Computed values

SrPrCrO4 in I4mm
functional: r2SCAN
volume: 13 Å³/atom